Calculated properties

* bare, unpassivated (100) TiN, Cl atom (bonded to Si, and to Ti of the surface; Cl-Si 2.47 Å, Cl-surface Ti 2.43 Å; one of 3 alike) of intact adsorbed Si2Cl6, surface concentration Γ = 0.86 nm⁻²: RPBE ΔSCF on r²SCAN+rVV10 geometries (remark: not checked against measurements; partly dissociated, with a bond stretched by over 18%) ΔE<sub>B</sub>(Cl 2p3/2) relative to Si-bonded Cl in Si<sub>2</sub>Cl<sub>6</sub> gas with the surface's pre-adsorption work function added -5.25 eV
* short-circuited capacitor of tetragonal P4mm PbTiO<sub>3</sub>(001) with TiN(001) electrodes, 16 cation planes thick, ending in TiO2 below and PbO above, rock-salt TiN strained to fit the film, abrupt single-domain model: r²SCAN+rVV10 (remark: not checked against measurements; the electrode is strained by up to 8.1%; sensitive to the k-mesh; carriers spilled into the film in r2SCAN+rVV10, so barriers and fields reflect a pinned band edge, not the interface) ΔΦ<sub>Bn</sub> (mean of top and bottom interfaces, up minus down polarization) 0.08 eV
* isolated neutral Se–Cs atom pair, lowest potential curve found, separated-atom asymptote set to zero: scalar-relativistic ωB97M-V (remark: not checked against measurements) energy relative to the separated atoms at R = 0.7 Å 919.9 eV, energy relative to the separated atoms at R = 0.8 Å 560.0 eV, energy relative to the separated atoms at R = 0.9 Å 352.4 eV, energy relative to the separated atoms at R = 1 Å 231.5 eV, energy relative to the separated atoms at R = 1.1 Å 156.9 eV, energy relative to the separated atoms at R = 1.2 Å 107.9 eV
* melt-quenched amorphous InGaZnO<sub>4</sub> (quench rate 3 K/ps), Ga atom (bonded to 4 O; 3.50 Å from the defect) at interstitial H (charge +1; as a hydroxyl; nearest metals Zn at 2.5 Å, Zn at 2.6 Å, In at 2.7 Å, Zn at 2.9 Å and Zn at 3.0 Å): LAK on r²SCAN geometries (remark: such values missed their lab check; a learned potential made the glass) ⁷¹Ga QCC (C_Q) -5.1 MHz
* NiCl2(10-14), reaction Ni(N2H4)* + N2H4(g) → Ni(N2H4)2* at a top Ni atom (originally bonded to 5 Cl), 1.44 nm² cell: RPBE//r²SCAN+rVV10 (remark: not checked against measurements) reaction energy of the ligand's uptake -0.67 eV
* Pca2_1 HfO<sub>2</sub> (111) slab in vacuum (5 cation layers), bulk polarization along c, 1×2 supercell, OH⁻ on the positive termination and H⁺ on the negative one, each at a coverage of 1 per 90 Å² cell: PBEsol on r²SCAN+rVV10 geometries (remark: not checked against measurements) total energy of the corresponding bulk phase relative to the bulk m-phase (P21/c) 60.0 meV per cation
* m-ZrO<sub>2</sub>, (V<sub>O</sub>–V<sub>Zr</sub>) defect complex, charge -1, spin 1/2, on the O site with 3 Zr at a mean 2.09 Å, about C1 symmetry, nucleus: Zr with 7 O at 2.06 to 2.26 Å, 2.22 Å from the atom with the most spin: HSE06 (remark: this charge is never the stable one; the isotropic part is numerically unsure by about 3 MHz; the isotropic part lacks core polarization) ⁹¹Zr Fermi contact term A<sub>iso</sub> 12.2 MHz
* surface reaction SiI* + H* → HI* + Si* on the Si-terminated NbSi<sub>2</sub>(10-12) surface: rev-vdW-DF2 (remark: this method missed its lab check; a pose with a barely broken bond is lower; the saddle is mainly another motion than the bond's breaking) E<sub>a</sub> relative to separately adsorbed reactants 1.98 eV
* 5-layer-thick MoS<sub>2</sub> film stacked AbA-BaB-AcA-CbC-BcB, stacking order: bottom → top, anions: uppercase: optB86b-vdW (remark: not checked against measurements) unit-cell parameter frozen at the single-layer value 3.161 angstrom, binding energy per interface between layers 25.29 meV Å⁻², Δφ (electrostatic potential in vacuum, above minus below) -118.4 mV, 2D polarization P<sub>z</sub> (+z upward, normal to the layers) -1.048 pC/m
* gaseous ZnEt: PBE0-D3(BJ) Zn-L bond length (L bound through C) 2.043 angstrom, IAO atomic charge at the Zn centre 0.51 e, atoms-in-molecules (AIM) charge of the central Zn atom 0.28 e
* F/Si(100)-(2×1) (two F per dimer, one on each atom), one impact of a neutral 35 eV Ar atom, incident along the normal, on a line that passes 1.31 Å from Si 2.5 Å below the top and 0.63 Å from Si 3.9 Å below the top, slab at 0 K: PBEsol on r²SCAN geometries (remark: not checked against measurements; one trajectory, not a mean) lasting energy change (of the relaxed slab holding the Ar and whatever left it, at rest, over the untouched slab and the free projectile) 5.08 eV
* InGaZnO<sub>4</sub> (space group R3m) doped with 3.1×10²¹ cm⁻³ Ce on 25% of the In sites, gallium and zinc occupying different crystal layers, neutral dopant superlattice, r2SCAN cell parameters of the undoped host, SOC excluded: r2SCAN (remark: the same calculation in HSE06 missed its lab check; dopant states pin the Fermi level, so the carrier count is an estimate) optical effective mass along the c axis (undoped host, rigid bands, same electron concentration) 0.377 m_0, Drude effective mass transverse to the c axis of the dopant-free host with the same number of electrons in rigid bands 0.373 m_0
* GaN:Y (8.33 cat%), layered hexagonal structure with the layers fixed flat, fully relaxed, single Ga<sub>44</sub>Y<sub>4</sub>N<sub>48</sub> SQS: r²SCAN+rVV10 volume per cation 23.07 Å3, axial ratio 1.400
* a single Ru adatom on two layers of pseudomorphic Nb on Ta(110): transition-state theory on PBEsol with r²SCAN+rVV10's prefactor (remark: not checked against measurements; the added element's arrangement is assumed) surface-diffusion hop rate per path, lowest-barrier direction, 25 °C 6400 s⁻¹, surface-diffusion hop rate per path, lowest-barrier direction, 100 °C 300000 s⁻¹, surface-diffusion hop rate per path, lowest-barrier direction, 250 °C 2.4e+07 s⁻¹, surface-diffusion hop rate per path, lowest-barrier direction, 400 °C 2.7e+08 s⁻¹
* bare W(110), F atom (bonded to Mo, and to W of the surface; one of 2 alike) of intact adsorbed MoF6, coverage 0.88 per nm²: RPBE ΔSCF on r²SCAN+rVV10 geometries (remark: its lab check passed, but had no case like this; partly dissociated, with a bond stretched by over 18%; at best metastable, as a reacted form is lower) F 1s XPS peak position on a Fermi-referenced binding-energy scale calibrated with one measured line 684.38 eV
* orthorhombic ordered Hf<sub>0.5</sub>Zr<sub>0.5</sub>O<sub>2</sub> (Cmmm), Ti<sub>Hf</sub>: r2SCAN (remark: this charge state isn't settled) Bader charge on Ti for defect charge state q = +2 2.35 e
* 4H-SiC (P63mc), interstitial Co, net spin 2 μB at charge +1 and 1 μB at charge 0, in a metastable form at charge 0: HISS + one-dimensional multiphonon theory with HSE06 coupling (remark: one charge is never the lowest (negative U); a lower electronic state was found; one vibration describes it poorly; other routes probably dominate; such values missed their lab check badly, and real capture can be far faster) direct MPE electron capture cross section at 300 K (initial charge +1) 8.6e-15 cm²
* electron-induced loss of a singly charged chlorine cation from gas-phase SiHF<sub>2</sub>Cl leaving neutral SiHF<sub>2</sub> and 2 free electrons: PBE0-D3(BJ)//ωB97X-D3(BJ) (remark: not checked against measurements) reaction threshold energy from thermochemistry at 0 K 17.86 eV
* V_O in a-In-Ga-Zn-O (In:Ga:Zn = 2:1:3), simulation cell of 162 atoms, sample ID 4: DD-PBE0 + transition-state theory with r²SCAN prefactors (remark: a learned potential made the glass; not checked against measurements; corrected for the glass's own relaxation) E<sub>a</sub>(D) of the defect (q = +2, 100–400 °C) 1.61 eV, base-10 logarithm of the diffusivity prefactor D<sub>0</sub> in cm²/s in the +2 charge state, 100–400 °C -0.8
* V_O + Cl near the interface of a-HfO<sub>2</sub> on a-InGaZn<sub>4</sub>O<sub>7</sub>, 0.6 angstroms inside the InGaZn<sub>4</sub>O<sub>7</sub> (amorphous) from interface 1: HISS (remark: one site in one model; not checked against measurements) E<sub>b</sub>(Cl) at constant q = +1 (vs. free Cl atom, E<sub>b</sub> > 0 means bound) 4.09 eV
* orthorhombic Sc<sub>2</sub>Pt<sub>3</sub>Si<sub>2</sub> (Pbam), relaxed using the r2SCAN functional, c the shortest axis and b the longest: r2SCAN ρ₀λ product along a (constant mean free path approximation) 112 ×10⁻¹⁶ Ω m², (ρ₀λ)_b, constant mean free path 47.2 ×10⁻¹⁶ Ω m², resistivity–mean free path product for transport along c, constant-λ approximation 34.0 ×10⁻¹⁶ Ω m², ρ·λ (constant-MFP model, with ρ taken as 3/Tr σ) 50.4 ×10⁻¹⁶ Ω m²
* amorphous In-Zn oxide (In:Zn = 5:1), O atom (bonded to 2 In and 2 Zn; 3.85 Å from the defect) at interstitial H (charge -1; as H on metal; nearest metals In at 1.9 Å, In at 2.0 Å, In at 2.2 Å, In at 3.2 Å and Zn at 3.3 Å): r2SCAN (remark: such values missed their lab check; a learned potential made the glass; usually not the lowest form at this charge; the sign means little, as η is near 1) C_Q (e²qQ/h) of ¹⁷O -2.46 MHz, quadrupole asymmetry parameter η 0.95
* aqueous conversion of [Al(C2H4NO2)(OH)(H2O)3]⁺ (octahedral, singlet, ligand bound by 1 amine N and 1 carboxyl O) to [Al(C2H5NO2)(OH)2(H2O)3]⁺ (octahedral, singlet, ligand bound by 1 carboxyl O, protonated at amine N), balanced by liquid water; ligand, in any protonation state: glycinate: LC-ωPBE-D3(BJ)/SMD//B3LYP-D4 with no outer waters (remark: not checked against measurements) ΔG°(25 °C) 27.9 kJ mol⁻¹
* electron-induced loss of a singly charged fluorine cation from gas-phase HfF<sub>2</sub>(NH<sub>2</sub>) leaving neutral HfF(NH<sub>2</sub>) and 2 free electrons: PBE0-D3(BJ)//ωB97X-D3(BJ) (remark: not checked against measurements; the spin-orbit correction may lower a closed shell slightly too much) reaction threshold energy from thermochemistry at 0 K 24.21 eV